Formula & Space group & System & Method & Remark & Result \\
\hline
Sc2NbVO8 & Amm2 & - & GGA-PBEsol & - & energy of formation -3.00 eV/atom \\
rhombohedral magnesium copper selenide (MgCu2Se2) & No. 166 & - & GGA-PBEsol & - & elastic constant C33 175.9 GPa; elastic constant C44 25.04 GPa; Poisson's ratio (Hill average) 0.324; longitudinal speed of sound in a polycrystal 4.497 km/s; transverse speed of sound in a polycrystal 2.297 km/s; elastic Debye temperature 294.3 K \\
Ti5VRh6 & Immm & (010) surface, 10.3 Å film & r²SCAN & - & surface energy 2.44 J/m2 \\
tetragonal lanthanum titanium germanide (LaTiGe) & No. 129 & (100) slab, 8.2 Å thick film & r²SCAN & - & calculated band gap 0.00 eV \\
orthorhombic ordered Ba0.5Sr0.5Al(100) surface & No. 63 & 9.0 Å thick film & r²SCAN & doubtful: it includes the strain energy of another functional's geometry & surface energy 0.68 J/m2 \\
orthorhombic YPd4Au3 intermetallic & No. 51 & Pt incorporated on the Au sublattice (Pt_Au) (site 2 of 3), 1/12 substitution & HISS & - & density of states within about 0.4 eV of the Fermi level 0.235 states/eV per atom \\
monoclinic strontium gold oxide (SrAuO2) & No. 12 & neutral Sr vacancy (V_Sr), 24-atom simulation cell, with respect to the elemental phases & LDA & doubtful: it includes the strain energy of another functional's geometry & defect formation energy 7.83 eV \\
FeSi2 & P4/mmm & (110) surface, 11.4 Å film & HISS & - & density of states within about 0.2 eV of the Fermi level 0.189 states/eV per atom \\
CoPd5 & Cmmm & - & r²SCAN & - & net moment 0.64 μB/atom \\
monoclinic lithium yttrium scandium selenide (Li2YScSe4) & No. 10 & - & HSE & - & calculated widest gap near the Fermi level 2.234 eV; calculated gap between filled and empty levels 2.234 eV \\
Ti3Cu3O & Fd-3m & C substituting for O, 1 in 4 & vdW-DF-cx & - & density of states within about 0.4 eV of the Fermi level 0.880 states/eV per atom \\
monoclinic tungsten arsenide (WAs2) & No. 12 & Te incorporated on the As sublattice (Te_As) (6-fold site), 1/24 substitution & LAK & - & density of states within about 0.4 eV of the Fermi level 0.379 states/eV per atom \\